DFT results

According to r²SCAN+D3(BJ), orthorhombic Ta2VSi2Ge [Cmmm] has an E_f of -0.20 eV atom⁻¹.

According to HSE12s, Hg2SnGeAs4 [I-42m] has a V/N of 26.8 A^3/atom.

According to HSEsol, tetragonal Al4AsS3 [I4/mmm] (ε = +3.6% along [001], all other strain components zero) has a min. optical phonon freq. at Γ (imag. as negative) of -111.1 1/cm.

At the DFT (PBEsol) level, orthorhombic NaTl3Br4 [Cmmm] (+2% strain applied along the [010] axis) shows a min. optical phonon freq. at Γ (imag. as negative) of 23.74 1/cm, a mean electronic dielectric constant ε_∞ of 4.713 and a long-wavelength refractive index n_∞ averaged over polarisation directions of 2.171.

According to r²SCAN+SOC, tetragonal SrAgLiGe2 [I-4m2] (remark: doubtful: it includes the strain energy of another functional's geometry) has an E_f of -0.47 eV atom⁻¹.

According to r2SCAN meta-GGA, monoclinic SrTe2 [C2/c] has a density of 5.107 g/cm^3, a mean nearest-neighbour distance of 3.027 Å, a lattice constant a of 10.74 Å, a b-axis lattice constant of 5.103 Å, a unit-cell edge length c of 9.442 Å and a lattice angle β of the conventional cell of 120.5 deg.

At the vdW-DF-cx level, orthorhombic Co3Pd [Immm] shows a magnetization M of 1.38 μB per atom.

According to HISS, orthorhombic Zr2MgIn [Pmmm] has a V/N of 21.8 A^3/atom.

According to r2SCAN meta-GGA, Sc2FeRuIn2 [Amm2] (remark: without LO-TO splitting) has a highest Γ-point phonon frequency of 282 1/cm.

According to DFT (PBEsol), rhombohedral Ba4MgS5 [R-3m] has a min. optical phonon freq. at Γ (imag. as negative) of 45.44 1/cm, a mean electronic dielectric constant ε_∞ of 5.368, a long-wavelength refractive index n_∞ averaged over polarisation directions of 2.317 and a birefringence (n_e − n_o) of 0.006.

At the DFT (PBEsol) level, trigonal MoW2Ru9 [P-3m1] (remark: without LO-TO splitting) shows a highest Γ-point phonon frequency of 239 1/cm.

According to DFT-LDA, rhombohedral ordered Zn0.5Cd0.5CN2 [R-3m] ((1,1) superlattice) has a CBM effective mass of 0.65 m_0.